Simulation summary

At the DFT (r2SCAN) level, Sn2In5Ca4 (P2/m, monoclinic) shows a d_NN(Sn–Sn) of 2.92 Å, a d_NN(In–In) of 3.05 Å, a distance between the nearest indium and tin atoms of 3.09 Å, a distance between the nearest calcium and tin atoms of 3.24 Å and a distance between the nearest calcium and indium atoms of 3.32 Å.

At the DFT (r2SCAN) level, K3Sb7O9S3 (P63) shows a distance between the nearest antimony and oxygen atoms of 1.97 Å, a distance between the nearest antimony and sulfur atoms of 2.43 Å and a distance between the nearest potassium and oxygen atoms of 2.75 Å.